Calculated properties

formula, case, method, Mayer bond order (MBO) of the additional H–Si bond linking the reactants, net charge of the first reactant fragment from Hirshfeld population analysis [e]
product complex for the gas-phase ligand-exchange reaction NbH3Cl2 + SiH4 → NbH4Cl + SiH3Cl, spin multiplicity 1, ωB97X-D3(BJ), 0.32, -0.04